Simulation summary

WC (P-6m2), WC-type structure, in compression along [10-10], other stresses relaxed / r2SCAN (remark: past the first instability in r2SCAN) / E$_{strain}$ at 16% compressive strain: 648.9 meV per atom / E$_{strain}$ at 17% compressive strain: 727.4 meV per atom / E$_{strain}$ at 18% compressive strain: 802.3 meV per atom
reaction AlH2(Cp)* → AlH2* + (Cp)* on Al/Cu-terminated η2-CuAl(001) (axes b < c < a) / harmonic transition-state theory on optB88-vdW//rev-vdW-DF2 (remark: the same calculation in rev-vdW-DF2 missed its lab check on barriers; the saddle has no imaginary mode on a rigid slab) / log10 of the rate constant of the forward reaction in s⁻¹ at 200 °C: 7.5 / log10 of the rate constant of the forward reaction in s⁻¹ at 300 °C: 8.3 / log10 of the rate constant of the forward reaction in s⁻¹ at 400 °C: 8.8 / base-10 logarithm of the per-site reverse rate constant in s⁻¹ at 300 °C and unit coverages: 6.8 / log10 of the reaction probability per incident gas molecule at 300 °C: 0.0
Al$_2$MgO$_4$ spinel (Fd$\bar{3}$m, no. 227), Ta substituting for Al / DD-RSH-CAM / nearest-neighbour Ta–O distance, charge state -1: 2.17 Å / off-center displacement of Ta (charge state -1): 0.08 Å
chlorine-terminated Si$_{0.5}$Ge$_{0.5}$ (100) in the 2×1 reconstruction with singly capped dimer atoms, recoil ejection of GeCl from the surface, kick along the outward normal to the group GeCl as a whole, which has 3 Ge-Si bonds to the surface and whose Ge lies 2.09 Å below the highest atom, 1.22 nm² cell at 0 K, one trajectory after a recoil of 7.903 eV / r²SCAN molecular dynamics / magnetic moment summed over the atomic spheres of the GeCl at 14.89 fs: 0.00 μ_B / magnetic moment summed over the atomic spheres of the GeCl at 30.23 fs: 0.00 μ_B / magnetic moment summed over the atomic spheres of the GeCl at 47.64 fs: 0.00 μ_B / magnetic moment summed over the atomic spheres of the GeCl at 72.06 fs: 0.00 μ_B / magnetic moment summed over the atomic spheres of the GeCl at 95.91 fs: 0.03 μ_B / magnetic moment summed over the atomic spheres of the GeCl at 127.71 fs: 0.00 μ_B
the aqueous cleavage of the Si-O bond of Si(CH3)(OH)2-OSi(OH)3 (a cluster model of a low-k organosilicate) by HF2⁻ with NH4⁺, 3 further explicit waters, etchant at 1 mol/L, its parts already together, associative path / r²SCAN-D4/SMD//B3LYP-D4 (remark: this method missed its lab check) / free energy of the pre-reaction complex with respect to the isolated reactants at 25 °C: -9.5 kJ mol⁻¹ / first transition-state Gibbs energy referenced to infinitely separated reactants (silicon–fluorine bond formation and 2 hydrogen transfers, 25 °C): 43.6 kJ mol⁻¹ / ΔG for forming the first intermediate, an adduct, from the separate reactants at 25 °C: 21.0 kJ mol⁻¹ / ΔG‡(TS2, H transfer) measured from the separated reactants at 25 °C: 34.7 kJ mol⁻¹ / Gibbs energy ΔG of the 2nd intermediate (addition complex) relative to the infinitely separated reactants at 25 °C: 29.8 kJ mol⁻¹ / ΔG(separated reactants → H-transfer TS3) at 25 °C: 37.5 kJ mol⁻¹
α-GaN, Pd substituting for Ga, charge 0, spin 3/2, about C3v symmetry, nucleus: Pd with 4 N at 2.09 Å, part of the defect and with the most spin / HSE06 / Voronoi spin population of the atom: 1.446 electrons / s-orbital spin population in the atom's PAW sphere: -0.007 electrons / spin-up minus spin-down p occupation in the atom's PAW sphere: 0.058 electrons / atomic d spin population ρ$_d$ (PAW sphere): 1.258 electrons / f-orbital spin population in the atom's PAW sphere: 0.002 electrons
Cu(dmap) adsorbed on Al-terminated θ-CuAl2(001) precovered with 10.9 O per nm², 1.83 nm² cell, dmap: 1-dimethylamino-2-propoxide / rev-vdW-DF2 (remark: this method missed its lab check on clean surfaces; the surface itself rearranges; the layer rearranges into a lower form than its reference) / energy of formation from Cu(s), CH$_4$(g), H$_2$O(g), NH$_3$(g) and H$_2$(g): 2.66 eV
amorphous HfO2 with 6.7 OH per nm², then modified (OH replaced by Cl: 1.7 per nm²), recoil ejection of Cl from the surface, kick along the outward normal to the Cl atom, which has 2 Cl-Hf bonds to the surface and lies 2.32 Å below the highest atom, 1.19 nm² cell at 0 K, one trajectory after a recoil of 6.859 eV / r²SCAN molecular dynamics (remark: a learned potential made the glass) / Cl kinetic energy perpendicular to the surface at 71.74 fs: 2.77 eV